1. orthorhombic rubidium cadmium bromide (111) surface (No. 62): r2SCAN+rVV10 surface energy per unit area 0.3 J m⁻²
2. cubic Ag4Sn3Se8 (No. 213): r2SCAN+rVV10 atomic volume 23 Å³/atom
3. tetragonal Fe4Ga (121) surface (No. 87): r2SCAN work function φ 4.8 eV
4. triclinic ordered Mg0.125Zn1.875NbN3 (No. 1): r2SCANh formation energy from the elements -0.7 eV/atom
5. monoclinic Ag2CdSnTe3S (No. 8): G0W0 from r2SCAN (with r2SCAN's spin-orbit coupling added) calculated direct bandgap Eg,dir (G0W0 with SOC) 0.51 eV, calculated energy of the minimum direct gap above Eg in G₀W₀ with SO coupling 0.04 eV
6. hexagonal BaCa2In6O12 (No. 174): HSE06 calculated band gap Eg 3.6 eV
7. BaSeO4 (Pnma), (210) surface: DD-RSH-CAM, as a correction to r2SCAN ionisation energy (DD-RSH-CAM) 10.65 eV, DD-RSH-CAM electron affinity 1.90 eV
8. rhombohedral Li4MgSb2 (No. 166): r2SCAN+rVV10 net magnetic moment μ 0.0 Bohr magnetons per atom
9. CdIn4Sb4Se (R3m): HSE06 calculated minimum direct energy gap 0.24 eV, calculated band-gap energy (incl. SOC) 0.00 eV
10. rhombohedral Co8MnRh15S32 (No. 166): HSE06 calculated band gap Eg 0.4 eV
11. hexagonal yttrium disilicide (No. 191), Ga in dilute solid solution: r2SCAN Ga solution energy E_sol -0.40 eV, dissolution energy of gallium at saturation -0.14 eV, Ga-induced volume change per dopant atom 2.6 Å^3
12. orthorhombic Tb3InS (103) surface (No. 62): r2SCAN ΔE_ads of undissociated NH3 at the r²SCAN level -1.16 eV